anatase (TiO2) was studied in DFT (r2SCAN), where its bulk modulus equals 197 GPa. Measurements on TiO2 (I41/amd) find a bulk modulus of 190 GPa (anatase, 298 K, isothermal).

Within r2SCAN+rVV10, Mn2FePd9 (P-3m1, #164) is found to have a N(E) within ~0.4 eV of E_F of 0.673 states/eV per atom, a spin polarisation of the electronic states near the Fermi level of -26.53 % and a largest single-site spin moment (m_max) of 4.216 μ_B.

Within PBEsol+SOC, Pd2AgSb (P4/mmm, #123) (remark: doubtful: it includes the strain energy of another functional's geometry) is found to have a formation enthalpy of -0.25 eV per atom.

Within DD-RSH-CAM, Al4CO4 (Cmc21, #36) is found to have a calculated E_g of 6.56 eV.

Within hybrid DFT (HSE06), Sb2O3 (P63mc, #186) (at 4 GPa) is found to have a CBM effective mass of 0.41 m_e.

Within MEAM (force field), MnFe3Ni8 (Fmmm) (remark: without LO-TO splitting) is found to have a highest optical phonon frequency at Γ of 293 cm⁻¹.

Within r2SCAN+SOC, PbZrO3 (Amm2, #38) ([001] axis strained by +1.5%, remaining dimensions unchanged) is found to have a calculated E_g of 2.87 eV.

Within LDA (VWN), PbSi2C2 (R3m) is found to have a N(E) within ~0.2 eV of E_F of 0.205 states/eV per atom.

Within rev-vdW-DF2, TiSe5 (Cmcm) (-1.2% biaxial strain in the (010) plane) is found to have a mean atomic volume of 23.7 Å³/atom.

PbMgS2 (I-42d, #122) was studied in DFT (r2SCAN), where its CBM effective mass equals 0.51 m_e.

Within DFT (r2SCAN), HfTa2NbC3 (R3m) is found to have a formation enthalpy of -0.69 eV per atom.

Within DFT (r2SCAN), BeZn4Se5 (I-4, #82) (with the lattice vectors of BeCd4Se5) is found to have a CBM effective mass of 0.12 m_e.

Pt3Ni (P4/mmm) (-0.8% uniaxial strain along [001]) was studied in DFT (r2SCAN), where its mean atomic volume equals 14.2 Å³/atom.

Within optB88-vdW, ZrTaTi2Si4 (Pmmm, #47) is found to have a N(E) within ~0.2 eV of E_F of 0.542 states/eV per atom.

HgIrLi2 (I4/mmm, #139) was studied in DFT (PBEsol) (remark: doubtful), where its average band velocity magnitude at E_F equals 6.165 10⁵ m/s.

YScGe (I4/mmm, #139) was studied in DFT (r2SCAN), where its N(E) within ~0.2 eV of E_F equals 1.091 states/eV per atom.

Within SevenNet-l3i5 (machine-learned potential), Cu2ZnSnS4 (Pmn21, #31) ((010)-plane biaxial strain: -1.2%) is found to have an E(ε) − E(0) of 1.958 meV per atom and an average in-plane stress (tensile positive) of -1.288 GPa.

Within PET-OMAD-S (machine-learned potential), Y2Cu4As5 (I4/mmm) is found to have a mean atomic volume of 17.2 Å³/atom.

Within SevenNet-0 (machine-learned potential), KB2BiO6 (R-3, #148) is found to have a polycrystalline shear modulus in the Voigt-Reuss-Hill approximation of 22.74 GPa, an E_VRH of 57.02 GPa, an elastic stiffness constant C11 of 104.5 GPa, an elastic stiffness constant C12 of 21.60 GPa, an elastic stiffness constant C13 of 22.53 GPa and an elastic stiffness constant C33 of 39.87 GPa.

Ti2PSb (P63/mmc, #194) (uniaxial strain ∥ [11-20]: +1%) was studied in MVS, where its reflectance at 589 nm equals 42.75 %, its real refractive index (589 nm) equals 3.029, its optical extinction coefficient at a wavelength of 589 nm equals 2.220, its real refractive index (193 nm) equals 1.902 and its optical extinction coefficient at a wavelength of 193 nm equals 1.968.

Within GAM, Ti4TaCrC4 (P3m1) (remark: doubtful) is found to have a largest single-site spin moment (m_max) of 2.112 μ_B.

Within revTPSS, KLaHf2O6 (P4/mmm, #123) is found to have a mean atomic volume of 13.8 Å³/atom.

Within r2SCAN+D4, BaSrCuAsO (Cm, #8) is found to have a hole eff. mass (directional harmonic avg.) of 0.370 m_e.

Within PET-OMat-S (machine-learned potential), CoAgAl6 (R-3, #148) is found to have a mean atomic volume of 18.9 Å³/atom.